Calculated properties

fourth transition state in the aqueous cleavage of the Si-O bond of SiF3-OSiH3 (a cluster model of SiO2) by HCl, 3 further explicit waters, etchant at 1 mol/L, its parts already together, associative path; at this point: Si-O breaks and H transfer | ωB97M-V/SMD//B3LYP-D4 | Si-O Wiberg bond order (bond to the leaving group) 0.07 | intrinsic atomic orbital charge on the central Si 1.89 e | intrinsic atomic orbital charge on the leaving O -0.90 e
TS3 (aqueous Si–O cleavage by NH₂O⁻, SiF₃-OSiH₃ cluster model of SiO₂), 3 further explicit waters, etchant at 1 mol/L, associative path; at this point: Si-N breaks | ωB97M-V/SMD//B3LYP-D4 | Si-O Wiberg bond order (bond to the leaving group) 0.65 | intrinsic atomic orbital charge on the central Si 1.97 e | intrinsic atomic orbital charge on the leaving O -1.03 e
second transition state in the aqueous cleavage of the Si-O bond of Si(CH3)2(OH)-OSi(OH)3 (a cluster model of a low-k organosilicate) by HF, 3 further explicit waters, etchant at 1 mol/L, associative path; at this point: Si-O breaks and H transfer | ωB97M-V/SMD//B3LYP-D4 | Si-O Wiberg bond order (bond to the leaving group) 0.35 | intrinsic atomic orbital charge on the central Si 1.71 e | intrinsic atomic orbital charge on the leaving O -0.98 e
first transition state in the aqueous cleavage of the Si-O bond of Si(CH3)(OH)2-OH (a cluster model of a low-k organosilicate) by HF, 3 further explicit waters, etchant at 1 mol/L, associative path; at this point: Si-F forms and H transfer | ωB97M-V/SMD//B3LYP-D4 | Si-O Wiberg bond order (bond to the leaving group) 0.70 | intrinsic atomic orbital charge on the central Si 1.82 e | intrinsic atomic orbital charge on the leaving O -0.87 e | Si-F Wiberg bond order (forming bond) 0.20
first intermediate in the aqueous cleavage of the Si-O bond of Si(OH)3-OH by HF with HCl, 3 further explicit waters, etchant at 1 mol/L, its parts already together, associative path; at this point: adduct | ωB97M-V/SMD//B3LYP-D4 | Si-O Wiberg bond order (bond to the leaving group) 0.68 | intrinsic atomic orbital charge on the central Si 1.93 e | intrinsic atomic orbital charge on the leaving O -0.88 e | Si-F Wiberg bond order (new bond) 0.49
second transition state in the aqueous cleavage of the Si-O bond of SiF2-O in the ring SiF2O(SiH2O)2 (a cluster model of strained SiO2) by HF, 3 further explicit waters, etchant at 1 mol/L, associative path; at this point: Si-O breaks and H transfer | ωB97M-V/SMD//B3LYP-D4 | Si-O Wiberg bond order (bond to the leaving group) 0.25 | intrinsic atomic orbital charge on the central Si 2.07 e | intrinsic atomic orbital charge on the leaving O -0.88 e
intermediate in the aqueous cleavage of the Si-O bond of Si(OH)3-OZr(OH)3 (a cluster model of a silicate of Zr) by F⁻, 3 further explicit waters, etchant at 1 mol/L, associative path; at this point: adduct | ωB97M-V/SMD//B3LYP-D4 | Si-O Wiberg bond order (bond to the leaving group) 0.48 | intrinsic atomic orbital charge on the central Si 1.90 e | intrinsic atomic orbital charge on the leaving O -0.85 e | Si-F Wiberg bond order (new bond) 0.48
second transition state of F⁻ attack on the SiO₂ model cluster Si(OH)₃-OSi(OH)₃ in aqueous solution (Si–O cleavage pathway), 1 further explicit water, etchant at 1 mol/L, associative path; at this point: Si-O breaks | ωB97M-V/SMD//B3LYP-D4 | Si-O Wiberg bond order (bond to the leaving group) 0.21 | intrinsic atomic orbital charge on the central Si 1.94 e | intrinsic atomic orbital charge on the leaving O -1.07 e